Simulation summary

Task: estimate the PET-MAD-S 1.6 (machine-learned potential) result for CaV<sub>2</sub>O<sub>6</sub> [C2/m] (biaxially strained by -1.5% in the (001) plane).
Answer: average volume per atom 14 Å^3/atom

Q: What does PBEsol give for K<sub>2</sub>MgGeSe<sub>4</sub> [I-42m]?
A: The average volume per atom is 26 Å^3/atom.

Q: What does HISS give for Ga<sub>4</sub>AlN<sub>2</sub>Sb<sub>3</sub> [R3m]?
A: The average volume per atom is 21 Å^3/atom.

Q: What does r2SCAN+D4 give for Br<sub>3</sub>F [Cmc2<sub>1</sub>]?
A: The average volume per atom is 28 Å^3/atom.

Task: estimate the SevenNet-l3i5 (machine-learned potential) result for Li2SiSe2S [Cc].
Answer: average volume per atom 22 Å^3/atom

Task: estimate the HSE06 result for Sc<sub>2</sub>FeAuC [P4/mmm] (4 GPa).
Answer: average volume per atom 15 Å^3/atom

Q: What does HISS give for Mg<sub>2</sub>Sc<sub>6</sub>C [Fm-3m]?
A: The average volume per atom is 22 Å^3/atom.

Q: What does rVV10 give for GeSSe [P3m1]?
A: The average volume per atom is 22 Å^3/atom.

Task: estimate the PBEsol result for EuAg<sub>3</sub>Ga [I4mm].
Answer: average volume per atom 21 Å^3/atom

Task: estimate the r2SCAN+rVV10 result for orthorhombic PtNiB2 [Pmn21, orthorhombic].
Answer: average volume per atom 10 Å^3/atom

Task: estimate the N12 result for HfTi<sub>4</sub>Mn [C2/m] (biaxially strained by -3.6% in the (001) plane).
Answer: average volume per atom 15 Å^3/atom

Q: What does r²SCAN give for Nb<sub>7</sub>Au [P4/mmm] (4 GPa)?
A: The average volume per atom is 18 Å^3/atom.

Q: What does GFN1-xTB (tight binding) give for GaO [Immm] (remark: doubtful: it relaxed to a cell whose proportions differ from the given one's by over 8%)?
A: The average volume per atom is 15 Å^3/atom.

Task: estimate the optB86b-vdW result for HfTaTi2N4 [Pmm2].
Answer: average volume per atom 10 Å^3/atom

Q: What does PBEsol give for ordered In<sub>0.6</sub>Al<sub>0.4</sub>As<sub>0.2</sub>Sb<sub>0.8</sub> [R3m]?
A: The average volume per atom is 31 Å^3/atom.

Task: estimate the PBEsol result for InGaPBi [Cc].
Answer: average volume per atom 28 Å^3/atom